Calculated properties

In4AuSb (R-3m) by DFT-HSE06 (remark: doubtful: it includes the strain energy of another functional's geometry) => formation energy -0.10 eV per atom
HfGeTe (P4/nmm) by SOGGA => density of states within about 0.2 eV of the Fermi level 0.211 states/eV per atom
Al3PdRh2Zr3 (P31m), platinum atom occupying a rhodium lattice site, 1 out of 6 by DFT-r2SCAN => density of states within about 0.4 eV of the Fermi level 0.432 states/eV per atom
AlAu2 (110) surface (Fm-3m), 8.5 Å thick layer by DFT-HSE06 (remark: doubtful) => work function 4.65 eV
Mo2Hg2O7 (P2/c), vanadium atom occupying a molybdenum lattice site, 1 out of 8 by DFT-r2SCAN (remark: doubtful: the cells may differ in a second way, such as a distortion that only some of them made, so their differences needn't come from the stated change) => lattice constant a 5.953 Å, lattice constant b 3.910 Å, lattice constant c 14.25 Å, change in volume per atom -4.122 %
TiS (P-6m2), gold atom occupying a titanium lattice site, 1 out of 18 by DFT-HSE06 => density of states within about 0.4 eV of the Fermi level 0.222 states/eV per atom
Pt3Co (I4/mmm) by MEAM (force field) => shear modulus (Hill average) 73.98 GPa, Young's modulus (Hill average) 202.5 GPa, elastic constant C11 315.1 GPa, elastic constant C12 226.1 GPa, elastic constant C13 224.8 GPa, elastic constant C33 325.7 GPa
ScGe (Cmcm), arsenic atom occupying a germanium lattice site, 25% As-doped by LAK => density of states within about 0.4 eV of the Fermi level 0.398 states/eV per atom
L21 FeCo2Si, zinc atom occupying a silicon lattice site, 1 out of 8 by DFT-PBEsol => substitution energy 0.85 eV
Pt4ThLaSi4 (C2/m), arsenic atom occupying a silicon lattice site (site 2 of 2), 1 out of 12 by r2SCAN+SOC (remark: doubtful: it includes the strain energy of another functional's geometry) => substitution energy -0.35 eV
CoPS (010) surface (P21/c), 10.7 Å thick layer by DFT-r2SCAN => mean distance to the nearest neighbour 2.152 Å, distance between the film's outermost nuclei 9.532 Å, shortest distance between two atoms 2.114 Å
Zn2Ca2SrSi2 (R-3m) by HSE12s => computed band gap 0.00 eV
Al5FeRu4 (P4/mmm) by DFT-PBEsol => lattice constant a 2.959 Å, lattice constant c 14.72 Å, density 7.663 g/cm³, mean distance to the nearest neighbour 2.551 Å, shortest distance between two atoms 2.515 Å
SnCsS3, thin film exposing the (110) face, thickness of about 7 Å, with substitution of the outermost S by Se by DFT-PBEsol => mean distance to the nearest neighbour 2.551 Å, height between the outermost atoms 6.486 Å, distance from a replaced site to the nearest atom of the rest of the film 2.543 Å
AlRbSbH (11-20) surface (R3m), 13.1 Å thick layer by DFT-HSE06 => distance between the film's outermost nuclei 11.49 Å, shortest distance between two atoms 1.644 Å
Ga3RuSr2 (P63/mmc) by BEEF-vdW => density of states within about 0.4 eV of the Fermi level 0.592 states/eV per atom
ZnSiO3 (Pnma), neutral silicon vacancy defect, 40 atoms per supercell by r2SCAN+D3(BJ) (remark: doubtful: the moment doesn't fit the electron count, so bands are partly filled on this k-mesh) => net spin moment of the cell 3.725 μB, largest spin moment on one atom 0.238 μB
Ta2VPd9 (P4/mmm), neutral Pd-on-Ta antisite, 24-atom cell, from the pure elements by vdW-DF2 (remark: not the ground state; doubtful: it includes the strain energy of another functional's geometry) => formation energy -0.59 eV
CeYbSe3 (100) surface (Cmcm), 8.0 Å thick layer by DFT-HSE06 => electron affinity 4.71 eV
Sr3BaSb2O (I4mm), nitrogen atom occupying an oxygen lattice site, 1 out of 5 by DFT (LDA) (remark: doubtful: it includes the strain energy of another functional's geometry) => substitution energy 4.51 eV
PtY4Se2S (P2/m), hafnium atom occupying an yttrium lattice site (next to 2 Pt, 1 S and 3 Se), 1 out of 16 by r2SCAN+SOC => density of states within about 0.4 eV of the Fermi level 0.502 states/eV per atom
NiHfSi3 (100) surface (Cmmm), 7.7 Å thick layer by r2SCAN+rVV10 => computed band gap 0.00 eV
TiCuAl4 (I4/mmm) by DFT-HSE06 => density of states within about 0.4 eV of the Fermi level 0.559 states/eV per atom
double perovskite RuLa2LiO6, neutral interstitial hydrogen, 40-atom host supercell, chemical potentials taken from the elemental phases by DFT-HSE06 (remark: not the ground state; doubtful: it includes the strain energy of another functional's geometry) => formation energy -0.31 eV
γ-PdCl2, freestanding sheet, 1-layer by rVV10 => electron effective mass 0.88 electron masses
PbPo (110) surface (Fm-3m), 9.3 Å thick layer by DFT-PBEsol => computed smallest direct gap 0.619 eV
AlAg7 (100) surface (I4/mmm), 6.1 Å thick layer by EV93 => density of states within about 0.2 eV of the Fermi level 0.310 states/eV per atom
In2AuPd8 (Immm) by r2SCAN+SOC => volume 16.6 Å³ per atom
ScCdMgLiTe4 (C2) by DFT-HSE06 => computed band gap 2.74 eV
ZnCuO2 (P3m1), bismuth atom occupying a copper lattice site, 11.1% Bi-doped by MS2 => density of states within about 0.4 eV of the Fermi level 0.608 states/eV per atom
Y3Se2 (11-20) surface (R-3m), 5.8 Å thick layer by DFT-r2SCAN => density of states within about 0.2 eV of the Fermi level 0.991 states/eV per atom
RuRh2Pd (P4/mmm), (110) surface, 5.7 Å film by optB88-vdW => computed band gap 0.00 eV